Simulation summary

tetragonal MgK2Cl4 (space group I4/mmm, no. 139), holes
functional: HSE06 + spin-orbit coupling
Seebeck coefficient S at T = 900 K and doping concentration 1e+18 cm⁻³: 841 uV/K
Seebeck coefficient S at T = 900 K and doping concentration 1e+19 cm⁻³: 643 uV/K
Seebeck coefficient S at T = 900 K and doping concentration 1e+20 cm⁻³: 445 uV/K
Seebeck coefficient S at T = 900 K and doping concentration 1e+21 cm⁻³: 251 uV/K

In2AlAs3 (space group I-4m2), electrons
functional: HSE06 + spin-orbit coupling
Seebeck coefficient S at T = 900 K and doping concentration 1e+18 cm⁻³: -310 uV/K
Seebeck coefficient S at T = 900 K and doping concentration 1e+19 cm⁻³: -141 uV/K

monoclinic ZrAsO4 (space group Cm, no. 8), holes
functional: HSE06 + spin-orbit coupling
Seebeck coefficient S at T = 900 K and doping concentration 1e+18 cm⁻³: 796 uV/K
Seebeck coefficient S at T = 900 K and doping concentration 1e+19 cm⁻³: 598 uV/K
Seebeck coefficient S at T = 900 K and doping concentration 1e+20 cm⁻³: 399 uV/K
Seebeck coefficient S at T = 900 K and doping concentration 1e+21 cm⁻³: 199 uV/K

beta-AlNa3F6 (space group Immm, no. 71), holes
functional: HSE06 + spin-orbit coupling
Seebeck coefficient S at T = 900 K and doping concentration 1e+18 cm⁻³: 898 uV/K
Seebeck coefficient S at T = 900 K and doping concentration 1e+19 cm⁻³: 699 uV/K
Seebeck coefficient S at T = 900 K and doping concentration 1e+20 cm⁻³: 501 uV/K
Seebeck coefficient S at T = 900 K and doping concentration 1e+21 cm⁻³: 302 uV/K

CsAg(NO3)2 (space group C2/m), holes
functional: HSE06 + spin-orbit coupling
remark: The holes are so heavy that they may hop rather than move in bands, which the calculation assumes
Seebeck coefficient S at T = 900 K and doping concentration 1e+18 cm⁻³: 852 uV/K
Seebeck coefficient S at T = 900 K and doping concentration 1e+19 cm⁻³: 654 uV/K
Seebeck coefficient S at T = 900 K and doping concentration 1e+20 cm⁻³: 455 uV/K
Seebeck coefficient S at T = 900 K and doping concentration 1e+21 cm⁻³: 255 uV/K

monoclinic Cd2Ba2As3 (space group C2/m, no. 12), holes
functional: HSE06 + spin-orbit coupling
Seebeck coefficient S at T = 900 K and doping concentration 1e+18 cm⁻³: 130 uV/K
Seebeck coefficient S at T = 900 K and doping concentration 1e+19 cm⁻³: 358 uV/K
Seebeck coefficient S at T = 900 K and doping concentration 1e+20 cm⁻³: 184 uV/K
Seebeck coefficient S at T = 900 K and doping concentration 1e+21 cm⁻³: 36 uV/K

augelite (Al2PO7H3), electrons
functional: r2SCAN + spin-orbit coupling
Seebeck coefficient S at T = 900 K and doping concentration 1e+18 cm⁻³: -545 uV/K
Seebeck coefficient S at T = 900 K and doping concentration 1e+19 cm⁻³: -348 uV/K
Seebeck coefficient S at T = 900 K and doping concentration 1e+20 cm⁻³: -164 uV/K

monoclinic ZnMgGe2O6 (space group C2/c, no. 15), electrons
functional: r2SCAN + spin-orbit coupling
Seebeck coefficient S at T = 900 K and doping concentration 1e+18 cm⁻³: -498 uV/K
Seebeck coefficient S at T = 900 K and doping concentration 1e+19 cm⁻³: -302 uV/K
Seebeck coefficient S at T = 900 K and doping concentration 1e+20 cm⁻³: -128 uV/K

monoclinic MoP4 (space group C2/c, no. 15), holes
functional: HSE06 + spin-orbit coupling
Seebeck coefficient S at T = 900 K and doping concentration 1e+18 cm⁻³: -27 uV/K
Seebeck coefficient S at T = 900 K and doping concentration 1e+19 cm⁻³: -11 uV/K
Seebeck coefficient S at T = 900 K and doping concentration 1e+20 cm⁻³: 99 uV/K
Seebeck coefficient S at T = 900 K and doping concentration 1e+21 cm⁻³: 68 uV/K

monoclinic TeSeO4 (space group Cc, no. 9), electrons
functional: HSE06 + spin-orbit coupling
Seebeck coefficient S at T = 900 K and doping concentration 1e+18 cm⁻³: -706 uV/K
Seebeck coefficient S at T = 900 K and doping concentration 1e+19 cm⁻³: -508 uV/K
Seebeck coefficient S at T = 900 K and doping concentration 1e+20 cm⁻³: -310 uV/K
Seebeck coefficient S at T = 900 K and doping concentration 1e+21 cm⁻³: -123 uV/K

orthorhombic Na2TeO4 (space group Pbcn, no. 60), holes
functional: r2SCAN + spin-orbit coupling
remark: The holes are so heavy that they may hop rather than move in bands, which the calculation assumes
Seebeck coefficient S at T = 900 K and doping concentration 1e+18 cm⁻³: 827 uV/K
Seebeck coefficient S at T = 900 K and doping concentration 1e+19 cm⁻³: 628 uV/K
Seebeck coefficient S at T = 900 K and doping concentration 1e+20 cm⁻³: 430 uV/K
Seebeck coefficient S at T = 900 K and doping concentration 1e+21 cm⁻³: 231 uV/K

trigonal AlAgS2 (space group P3m1, no. 156), holes
functional: HSE06 + spin-orbit coupling
Seebeck coefficient S at T = 900 K and doping concentration 1e+18 cm⁻³: 796 uV/K
Seebeck coefficient S at T = 900 K and doping concentration 1e+19 cm⁻³: 598 uV/K
Seebeck coefficient S at T = 900 K and doping concentration 1e+20 cm⁻³: 400 uV/K
Seebeck coefficient S at T = 900 K and doping concentration 1e+21 cm⁻³: 214 uV/K